Computed values

Compound  Symmetry  Case  Theory  Result
Ta₃WRu₂  -  (101)-oriented slab, roughly 9 Å in thickness, a {310} face of the cubic parent, outermost ruthenium substituted with copper  HSE06  D(E) averaged from about 0.2 eV below to about 0.2 eV above EF 0.520 states/eV per atom
CoNi₂Al₂  -  (001)-oriented slab, slab thickness of about 7 Å, indexed in the ordered cell, Ni atoms nearest the surface replaced with Cu  HSE06  D(E) averaged from about 0.2 eV below to about 0.2 eV above EF 0.255 states/eV per atom; electron spin polarization in an energy window around EF 7.64 %; largest local magnetic moment (spin contribution) 0.794 Bohr magnetons
Sn₄PSe₃(100) surface  I4/mmm, #139  slab thickness = 11.6 Å  r²SCAN  D(E) averaged from about 0.2 eV below to about 0.2 eV above EF 0.345 states/eV per atom
V₂IrTe₆(010) surface  C2/m, #12  slab thickness = 7.9 Å  HSE06  D(E) averaged from about 0.2 eV below to about 0.2 eV above EF 0.198 states/eV per atom; electron spin polarization in an energy window around EF 32.26 %; largest local magnetic moment (spin contribution) 2.205 Bohr magnetons